Computed values

Crystal	Space group	System	Method	Result
cesium potassium gold antimonide Cs3K2AuSb2	R-3m, rhombohedral	-	PET-OMat-S (machine-learned potential)	lowest optical phonon at the zone centre (negative if imaginary) 32.28 cm⁻¹
intermetallic Nb2WMo	Fm-3m, cubic	-	DFT-PBEsol	lowest optical phonon at the zone centre (negative if imaginary) 175.4 cm⁻¹
niccolite (nickel monoarsenide)	-	+3% biaxial strain parallel to (10-10)	DFT (LDA)	lowest optical phonon at the zone centre (negative if imaginary) 112.6 cm⁻¹
zirconium niobium nitride Zr4NbN5	R-3m, rhombohedral	-	PET-OMat-S (machine-learned potential)	lowest optical phonon at the zone centre (negative if imaginary) 102.9 cm⁻¹
FeLaCN	P4/nmm, tetragonal	-	PET-OMat-S (machine-learned potential)	lowest optical phonon at the zone centre (negative if imaginary) 97.35 cm⁻¹
intermetallic MoRhNiAg	P4mm, tetragonal	-	PET-OMat-S (machine-learned potential)	lowest optical phonon at the zone centre (negative if imaginary) 99.64 cm⁻¹
BeZn2SeTe2	P3m1	-	DFT-PBEsol	lowest optical phonon at the zone centre (negative if imaginary) 39.03 cm⁻¹
BiScH2ClI3	P3m1, trigonal	-	MACE-MPA-0+D3(BJ) (machine-learned potential)	lowest optical phonon at the zone centre (negative if imaginary) -46.11 cm⁻¹
barium scandium oxide Ba3Sc4O9	R-3, rhombohedral	-	rigid-ion Morse (force field)	lowest optical phonon at the zone centre (negative if imaginary) 50.10 cm⁻¹
intermetallic FeCo4Pd	P6/mmm, hexagonal	-	rVV10	lowest optical phonon at the zone centre (negative if imaginary) 71.09 cm⁻¹
Au3PSe4	Pmn2_1, orthorhombic	-	PET-MAD-S 1.6 (machine-learned potential)	lowest optical phonon at the zone centre (negative if imaginary) -40.29 cm⁻¹
scandium indium nitride Sc3In2N5	Immm, orthorhombic	(100) in-plane biaxial strain of +3%, no out-of-plane cell relaxation	DFT-r2SCAN	lowest optical phonon at the zone centre (negative if imaginary) 97.54 cm⁻¹
intermetallic Ba2Ca2LiZn	Amm2, orthorhombic	-	PET-OMat-S (machine-learned potential)	lowest optical phonon at the zone centre (negative if imaginary) 44.28 cm⁻¹
intermetallic Pb2CdBi2	I4/mmm, tetragonal	-	PET-OMAD-S (machine-learned potential)	lowest optical phonon at the zone centre (negative if imaginary) 15.85 cm⁻¹
cesium potassium silver antimonide Cs3KAg2Sb2	Pm, monoclinic	-	PET-MAD-S 1.6+D3(BJ) (machine-learned potential)	lowest optical phonon at the zone centre (negative if imaginary) 36.46 cm⁻¹
Nb5Re2	R-3m	-	PET-OMat-S (machine-learned potential)	lowest optical phonon at the zone centre (negative if imaginary) 131.1 cm⁻¹
carbon dioxide	P4_2/mnm, tetragonal	external pressure of 2 GPa	DFT (LDA)	lowest optical phonon at the zone centre (negative if imaginary) 146.7 cm⁻¹
intermetallic VMn2Sn	P4/mmm, tetragonal	-	SevenNet-0 (machine-learned potential)	lowest optical phonon at the zone centre (negative if imaginary) 79.33 cm⁻¹
urea (CH4N2O)	P-42_1m, tetragonal	external pressure of 4 GPa	r2SCAN+D3(BJ)	lowest optical phonon at the zone centre (negative if imaginary) -29.60 cm⁻¹
strontium ruthenium rhodium oxide Sr8RuRhO12	R-3, rhombohedral	-	MACE-MPA-0 (machine-learned potential)	lowest optical phonon at the zone centre (negative if imaginary) 74.52 cm⁻¹
Li8WSe3O16	P2	-	DFT-PBEsol	lowest optical phonon at the zone centre (negative if imaginary) 70.65 cm⁻¹; onset of strong absorption (10 per μm) 3.008 eV; reflectance at 589 nm 14.28 %; refractive index at 589 nm 2.215; extinction coefficient at 589 nm 0.000; refractive index at 193 nm 1.971
Al2SbAs	R-3m, rhombohedral	-	DFT-PBEsol	lowest optical phonon at the zone centre (negative if imaginary) 33.13 cm⁻¹
Lu2SiSe	R-3m	-	DFT-HSE06	lowest optical phonon at the zone centre (negative if imaginary) 93.46 cm⁻¹
PtIn3	I4/mmm	-	vdW-DF-cx	lowest optical phonon at the zone centre (negative if imaginary) 22.37 cm⁻¹